{"compound": "clean W(110)", "system": "inhibitor layer of butanoic acid (bound by nPrCOOH → C4H7O* + O* + ½ H2), 1.48 nm² cell, 0.7 molecules per nm²", "method": "r2SCAN+rVV10", "remark": "the first product reacted further", "fraction of the surface covered by the molecules' van der Waals spheres": 0.22, "diameter of the widest opening [Å]": 9.3, "mean height of the molecules' top atoms above the surface [Å]": 5.1}
{"compound": "gas-phase dissociative electron attachment e⁻ + Htriaz → CH3CHNNNHCH(CH3)2⁻ + CH3", "system": "parent molecule: 1,3-diisopropyltriazene", "method": "r2SCAN-D4//ωB97X-D3(BJ)", "remark": "not checked against measurements", "thermochemical threshold energy at 0 K [eV]": 2.03}
{"compound": "gas-phase encounter complex of MoOF₄ and Si(OH)(OSiH₃)₃ leading to MoO(OH)F₃ and SiF(OSiH₃)₃", "system": "singlet; second reactant: a molecular model of a lone silanol; surface modeled: silica", "method": "ωB97M-V//ωB97X-D3(BJ)", "remark": "not checked against measurements", "enthalpy at 298 K relative to the separated reactants [kJ/mol]": -76.5}
{"compound": "pair of neutral Na and Re atoms in vacuum", "system": "lowest electronic state found, relative to the separate atoms", "method": "scalar-relativistic MP2", "remark": "not checked against measurements; lacks spin-orbit coupling, which matters here", "interaction energy (0.9 Å apart) [eV]": 147.9, "interaction energy (1 Å apart) [eV]": 96.33, "interaction energy (1.1 Å apart) [eV]": 63.02, "interaction energy (1.2 Å apart) [eV]": 41.79, "interaction energy (1.3 Å apart) [eV]": 28.26, "interaction energy (1.4 Å apart) [eV]": 19.10}
{"compound": "initially bare rutile TiO2(110), after adsorbing 5.2 HF per nm²", "system": "removal of one surface atom as TiF4(g), 1.15 nm² cell", "method": "RPBE//r2SCAN+rVV10", "remark": "not checked against measurements; a rebuilt layer, which a real surface needn't reach; an upper bound; sensitive to the slab's thickness", "removal energy (at the easiest site found, with any ligands taken from the surface) [eV]": 2.19}
{"compound": "CCHNC* on Ni(111)", "method": "r2SCAN+rVV10//rev-vdW-DF2", "remark": "the same calculation in rev-vdW-DF2 missed its lab check", "formation energy (against CH4(g), NH3(g) and H2(g)) [eV]": 5.45}
{"compound": "gaseous TiF", "method": "r2SCAN-D4//PBE0-D3(BJ)", "energy of the broken-symmetry doublet relative to the quartet [kJ/mol]": 43.9}
{"compound": "gas-phase reaction Al(N(CH3)2)2(dmap) → Al(CH3N(CH2)CH2CH(CH3)O)(N(CH3)2) + HN(CH3)2", "system": "dmap: 1-dimethylamino-2-propoxide", "method": "ωB97M-V//PBE0-D3(BJ)", "remark": "this method missed its lab check on main-group barriers; the saddle lies below the separated products", "activation enthalpy at 298 K (one step) [kJ/mol]": 167.7}
{"compound": "N on O's site in amorphous In-Ga oxide (In:Ga = 2:1)", "system": "at an O site originally bonded to Ga at 1.87 Å, Ga at 1.92 Å, In at 2.24 Å", "method": "r²SCAN", "remark": "a learned potential made the glass; not checked against measurements, and a related check on crystals missed; the RPA puts such levels lower in energy; one site in one model; may include the glass's own relaxation", "transition level below conduction band (+1/-1) [eV]": 0.09}
{"compound": "In-Ga-O in the amorphous phase (In:Ga at. ratio 1:5)", "system": "O atom (bonded to 3 Ga at 1.86 to 2.10 Å), defect-free, quenched sample 1", "method": "LAK on r2SCAN geometries", "remark": "such values missed their lab check; a learned potential made the glass; the sign means little, as η is near 1", "quadrupole coupling C_Q of ¹⁷O [MHz]": 3.77}
{"compound": "chromium-doped tetragonal Hf₀.₅Zr₀.₅O₂ (space group P42/nmc) with Cr on 6.25% of its cation sites and compensating vacancies on 1.56% of its O sites", "system": "stress-free, one quasi-random Hf15Zr15Cr2O63 cell", "method": "HSE06 on r2SCAN+rVV10 geometries", "remark": "not checked against measurements; the tetragonal cell is distorted, and is tetragonal only on average", "computed band gap (counting any defect levels) [eV]": 4.01}
{"compound": "SiO₂(101) (α-cristobalite, single SiOH: 4.9 nm⁻²)", "system": "C atom (in a molecule with no bond to the surface; bonded to H and 2 N) of intact adsorbed imidazole, coverage 0.61 per nm²", "method": "PBEsol ΔSCF on r2SCAN+rVV10 geometries", "remark": "its lab check passed, but had no case like this", "core-level C 1s binding energy (from the vacuum level of the adsorbate-free surface, calibrated to one measured line) [eV]": 291.81}
{"compound": "C", "space_group": "Fd-3m", "system": "B migration by the vacancy mechanism, path: the lowest for long-range travel, on C's site, paired with a vacancy of C, charge -1", "method": "r²SCAN", "remark": "this method missed its lab check", "migration barrier at a hydrostatic volume change of -1.5% [eV]": 4.288, "migration barrier at a hydrostatic volume change of +1.5% [eV]": 4.323, "migration barrier at -2% biaxial strain in the (001) plane in the most favourable orientation [eV]": 4.179, "migration barrier at +2% biaxial strain in the (001) plane in the most favourable orientation [eV]": 4.326, "migration barrier at -1% strain under uniaxial stress along [110] in the most favourable orientation [eV]": 4.161, "migration barrier at +1% strain under uniaxial stress along [110] in the most favourable orientation [eV]": 4.214}
{"compound": "cubic scandium(III) oxide", "system": "Hᵢ, charge +1, C1 symmetry, local vibrational mode: the 3rd highest of 3, a bend or wag of H across its bond to O", "method": "RPBE at r2SCAN's lattice", "harmonic wavenumber [cm-1]": 880}
{"compound": "amorphous InGaZnO4 with 6.9 OH per nm²", "system": "Al atom (in C2H6Al; bonded to 2 C, and to 2 O of the surface) of reacted AlMe3 (split into C2H6Al (on O) and CH3 (on Ga)), coverage 0.86 per nm²", "method": "r2SCAN ΔSCF on r2SCAN+rVV10 geometries", "remark": "not checked against measurements; one small patch, and a learned potential made the glass; the surface is metastable, as it has a lower form; other products may be lower", "core-level Al 2p3/2 binding-energy shift (relative to Al bonded to 3 C in gaseous AlMe3) [eV]": -1.51, "initial-state part of the Al 2p3/2 shift (relative to Al bonded to 3 C in gaseous AlMe3) [eV]": -0.38, "final-state (screening) part of the Al 2p3/2 shift (relative to Al bonded to 3 C in gaseous AlMe3) [eV]": -1.13}
{"compound": "rutile TiO2 with 2 Al for Ti and 1 O vacancy in 16 formula units", "system": "lowest arrangement found, (101) film strained 50% of the way to the lattice of MoO2, space group P1, the ideal rutile cell's axes", "method": "LDA", "remark": "the same calculation in r2SCAN+rVV10 missed its lab check; the rutile cell can't hold a distortion that may lower it; for one orientation of the dopants; the cell is polar, so this may be a frozen ferroelectric's response; r2SCAN+rVV10 missed a lab check of how strain shifts anatase's soft mode; undoped rutile TiO2 comes out much too soft", "soft-mode frequency along a [cm-1]": 77, "soft-mode frequency along b [cm-1]": 77, "soft-mode frequency along c [cm-1]": 77, "soft-mode share of the ionic permittivity along a": 0.28, "soft-mode share of the ionic permittivity along b": 0.38, "soft-mode share of the ionic permittivity along c": 0.31}
{"compound": "substrate-free HfO₂ film 8 cation layers thick, cut parallel to the (112) plane of the tetragonal P42/nmc crystal", "system": "indexed on a 3.6 × 3.6 × 5.2 Å cell, bare", "method": "PBEsol on r2SCAN+rVV10 geometries", "remark": "not checked against measurements", "energy of the crystal that it was cut from relative to the bulk monoclinic (P21/c) phase [meV per cation]": 134.8}
{"compound": "amorphous indium gallium zinc oxide (In:Ga:Zn = 1:1:2 in atomic ratio) with interstitial hydrogen", "system": "162-atom sample no. 8, Fermi level at the conduction band minimum, against ½H2", "method": "HSE06", "remark": "a learned potential made the glass; not checked against measurements; includes a lasting rearrangement of the glass", "formation energy at the most stable site (charge -1, as a hydroxyl beside two trapped electrons) [eV]": -0.21}
{"compound": "substrate-free HfO₂ film 6 cation layers thick, cut parallel to the (101) plane of the tetragonal P42/nmc crystal", "system": "indexed on a 3.6 × 3.6 × 5.2 Å cell, bare, doped with 1 Zr for Hf per 45 Å² cell, dopants in the second cation layer", "method": "LDA on r2SCAN+rVV10 geometries", "remark": "not checked against measurements; the doped film is only metastable", "solution energy (taking up monoclinic ZrO2 and giving off monoclinic HfO2) [eV per Zr]": -0.050, "change on doping in the vacuum-level step (face near the dopants minus far face) [eV]": 0.01}
{"compound": "Hf₀.₅Zr₀.₅O₂, antipolar o-phase (Pbca), Mo on 12.5% and compensating vacancies on 6.25% of cation sites", "system": "stress-free, one quasi-random Zr14Hf12Mo4O64 cell", "method": "HSE06 on r2SCAN+rVV10 geometries", "remark": "not checked against measurements", "computed band gap (counting any defect levels) [eV]": 2.96}
{"compound": "the gas-phase ligand exchange Ru(Me-amd)2(CO)2 + Si2H6 → RuH(Me-amd)(CO)2 + CH3NC(CH3)N(CH3)SiH2SiH3", "system": "Me-amd: N,N'-dimethylacetamidinate", "method": "PW6B95-D3(BJ)//ωB97X-D3(BJ)", "remark": "not checked against measurements", "transition-state enthalpy at 298 K (relative to the separated reactants, singlet path, step 1 of 2) [kJ/mol]": 55.3}
{"compound": "pair of neutral Pb and Bi atoms in vacuum", "system": "lowest electronic state found, relative to the separate atoms", "method": "scalar-relativistic MP2", "remark": "not checked against measurements; lacks spin-orbit coupling, which matters here", "interaction energy (1.2 Å apart) [eV]": 187.7, "interaction energy (1.3 Å apart) [eV]": 121.6, "interaction energy (1.4 Å apart) [eV]": 79.19, "interaction energy (1.5 Å apart) [eV]": 51.62, "interaction energy (1.6 Å apart) [eV]": 33.49, "interaction energy (1.8 Å apart) [eV]": 13.36}
{"compound": "In-Ga-O in the amorphous phase (In:Ga at. ratio 1:2)", "system": "O atom (neighbours Ga at 1.88 Å (which has 5 O), Ga at 1.91 Å (5 O), In at 2.02 Å (5 O); 2.51 Å from the defect) at an O vacancy holding one H (charge -1; as H on metal; the missing O was bonded to 2 In and 2 Ga; nearest metals Ga at 1.9 Å, Ga at 2.4 Å, In at 2.5 Å, In at 2.6 Å and In at 2.7 Å)", "method": "r²SCAN", "remark": "not checked against measurements; a learned potential made the glass; metals trap two of the electrons, and in HSE06 such forms are almost never as stable as charge +1; without the cell's charged background, about 0.2 eV higher per unit of positive charge; with the core hole its sign may differ", "initial-state O 1s binding-energy shift (relative to its element's mean in the defect-free film) [eV]": -0.32, "initial-state O 1s binding-energy shift (relative to the same atom without the defect) [eV]": 0.46}
{"compound": "Si-C bond breaking in the SiF₃-CH₂SiH₃ model cluster for SiC or SiCO (etch species: OH⁻, solvent: water)", "system": "3 further explicit waters, etchant at 1 mol/L, associative path", "method": "DLPNO-CCSD(T)/CBS//B3LYP-D4 plus ωB97M-V/SMD solvation", "remark": "this method missed its lab check", "Gibbs energy of the reactant complex relative to the separated reactants (25 °C) [kJ/mol]": 32.2, "Gibbs energy of the intermediate relative to the separated reactants (adduct, 25 °C) [kJ/mol]": -52.6, "Gibbs energy of the second transition state relative to the separated reactants (Si-O forms, Si-C breaks and H transfer, 25 °C) [kJ/mol]": 93.0, "Gibbs energy of the product complex relative to the separated reactants (25 °C) [kJ/mol]": -145.8}